DFT results

| Formula | Case | Theory | Remark | O 1s binding energy shift in the initial-state approximation, relative to the O mean in the pristine film [eV] | Initial-state O 1s core-level binding energy shift relative to the same atom in the defect-free structure [eV] |
|---|---|---|---|---|---|
| amorphous indium-zinc oxide (2:1 In:Zn) | O atom (bonded to 2 In and 2 Zn; 3.20 Å from the defect) at an O vacancy (charge 0; the missing O was bonded to 4 In; nearest metals In at 1.7 Å, In at 2.4 Å, In at 2.5 Å, In at 2.8 Å and Zn at 3.7 Å) | r²SCAN | not checked against measurements; a learned potential made the glass; includes a lasting rearrangement of the glass; with the core hole its sign may differ | 0.21 | 0.06 |
| amorphous indium-gallium oxide (1:5 In:Ga) | O atom (bonded to 3 Ga; 2.44 Å from the defect) at an O vacancy holding two H (charge +2; as one H on metal and a hydroxyl; the missing O was bonded to 3 Ga; nearest metals Ga at 1.9 Å, Ga at 2.2 Å, Ga at 2.3 Å, In at 3.5 Å and Ga at 3.7 Å) | r²SCAN | not checked against measurements; a learned potential made the glass; without the cell's charged background, about 0.2 eV higher per unit of positive charge; with the core hole its sign may differ | 0.41 | 0.33 |
| amorphous gallium-zinc oxide (1:1 Ga:Zn) | O atom (bonded to 2 Ga and 1 Zn; 3.01 Å from the defect) at interstitial H (charge -1; as a hydroxyl; nearest metals Zn at 2.6 Å, Ga at 2.6 Å, Zn at 2.7 Å, Zn at 2.8 Å and Ga at 2.9 Å) | r²SCAN | not checked against measurements; a learned potential made the glass; metals trap two of the electrons; without the cell's charged background, about 0.2 eV higher per unit of positive charge; with the core hole its sign may differ | -0.58 | -0.05 |
| amorphous mixed oxide of indium, gallium and zinc in the atomic proportions 2:1:3 | O atom (bonded to 2 In and 2 Zn; 3.91 Å from the defect) at interstitial H (charge -1; as a hydroxyl; nearest metals Zn at 2.2 Å, In at 2.4 Å, In at 2.6 Å, Zn at 2.7 Å and Zn at 2.8 Å) | r²SCAN | not checked against measurements; a learned potential made the glass; it may ionize in a larger cell; metals trap two of the electrons, and in HSE06 such forms are almost never as stable as charge +1; without the cell's charged background, about 0.2 eV higher per unit of positive charge; with the core hole its sign may differ | 0.03 | -0.29 |